crystal; space group; system; method; remark; result; measured
Ba3Sr4O7; Immm; -; DFT (LDA); -; calculated minimum direct band gap 2.298 eV; -
FePt4; C2/m; -; DFT-PBEsol; -; magnetization M 0.71 Bohr magnetons per atom; -
ordered Ba0.25Sr0.75ClF; I4mm; -; SG4; -; calculated minimum direct band gap 4.406 eV; -
β-PbO; -; biaxially strained by +1% in the (100) plane; DFT (LDA); -; softest optical mode frequency at q = 0 (negative if unstable) 30.19 1/cm; -
TiPd2O6; P-31m; -; r²SCAN+rVV10; -; formation enthalpy -1.40 eV per atom; -
MgZn2SSe2; P3m1; -; DFT-HSE06; -; calculated bandgap 0.77 eV; -
GaSn; C2/m; -; TM; -; calculated bandgap 0.00 eV; -
Ag2Ga2Se3Te; C2; -; PET-OMat-S (machine-learned potential); without LO-TO splitting; top zone-centre optical mode 217 1/cm; -
SnMoTe4; Pmmn; -; DFT-HSE06; doubtful: it includes the strain energy of another functional's geometry; formation enthalpy -0.01 eV per atom; -
RbNa2H3; Immm; +1.5% uniaxial strain along [001], other dimensions held; DFT (LDA); -; softest optical mode frequency at q = 0 (negative if unstable) 76.62 1/cm; -
YTiB4; Pmmm; SL with (m, n) = (1, 1); DFT-r2SCAN; -; "EPC constant λ 0.328; mean free path le of conduction electrons at room temperature 11.00 nm"; -
CaAg2Au3; R3m; -; DFT-r2SCAN; -; "crystal density 11.82 g/cm³; mean NN distance 2.908 Å; a-axis length 5.513 Å; c-axis lattice parameter 13.55 Å; average bond length from Au to its 6 closest atoms 2.759 Å; average bond length from Ag to its 6 closest atoms 2.998 Å"; -
Sr2AuCuAs2; P-6m2; -; TM; -; formation enthalpy -0.83 eV per atom; -
CuAgZnSiSe4; I-4; -; TASK; -; electron effective mass 0.18 m_0; -
Cs4Sn3PbSb4; P3m1; -; PET-MAD-S 1.6 (machine-learned potential); -; "C44 14.27 GPa; maximum zone-centre vibrational frequency of the computational cell 150.6 1/cm; formation energy referenced to the P3m1 phases of CsSnSb and CsPbSb 0.665 meV/atom; Hill-averaged Poisson ratio 0.279; isotropic aggregate VP 2.579 km s⁻¹; polycrystalline transverse sound velocity 1.429 km s⁻¹"; -
Sn2CSi; C2; -; DFT-PBEsol; -; density of states within about 0.2 eV of the Fermi energy 0.288 states/eV per atom; -
NbIrSi; F-43m; -; TASK; doubtful; orientationally averaged effective hole mass (harmonic average) 0.635 m_0; -
Hf2TiSnS4Se4; C2/m; -; HSE06+D3(BJ); -; atomic volume 21.8 Å³/atom; -
TiWPtAl3; Amm2; -; DFT-r2SCAN; without LO-TO splitting; top zone-centre optical mode 380 1/cm; -
MgZn2AsClI2; Pm; -; DFT-PBEsol; -; low-frequency dielectric constant 8.7; -
Cs4AuBr3; Cmmm; -; GAM; -; electron effective mass 0.61 m_0; -
BaLa2Se3; P-3m1; -; MACE-MPA-0 (machine-learned potential); -; atomic volume 30.9 Å³/atom; -
TaWIr6; P4/mmm; -; PET-OMat-S (machine-learned potential); -; incompressibility 316 GPa; -
SrO; P63/mmc; starting from the P63/mmc structure; DFT-r2SCAN; -; "G_VRH 25.85 GPa; VRH-averaged elastic modulus E 69.60 GPa; E − E_rocksalt 86.77 meV/atom; Hill-averaged Poisson ratio 0.346"; "SrO (Fm-3m): shear modulus 58.7 GPa (300 K, Hill average of single-crystal elastic constants), Young's modulus 146.9 GPa (240 K, Hill average of single-crystal elastic constants); SrO (cubic, Fm-3m): Poisson's ratio 0.21 (polycrystal, 293 K)"
NaAgTe; P63/mmc; -; SevenNet-0 (machine-learned potential); -; "C44 5.11 GPa; Hill-averaged Poisson ratio 0.371; isotropic aggregate VP 2.769 km s⁻¹; polycrystalline transverse sound velocity 1.254 km s⁻¹; Debye characteristic temperature from elastic data 139.4 K"; -
Cd2BaP2; I4/mmm; -; DFT-HSE06; -; formation enthalpy -0.60 eV per atom; -
Cs3Au2I; Immm; -; r²SCAN+D3(BJ); -; calculated bandgap 3.06 eV; -
HfZrPtSe6; P3m1; biaxially strained by -0.5% in the (0001) plane; optPBE-vdW; -; atomic volume 25.2 Å³/atom; -
RhCu2Al4; Cmmm; -; DFT-PBEsol; -; incompressibility 139 GPa; -
Ca2IrZnC; P4/mmm; -; vdW-DF-cx; -; calculated bandgap 0.00 eV; -
LaTi2NiPd; I4mm; -; DFT (LDA); -; atomic volume 18.3 Å³/atom; -
KCu4P3; R-3m; -; SCAN+rVV10; -; atomic volume 16.9 Å³/atom; -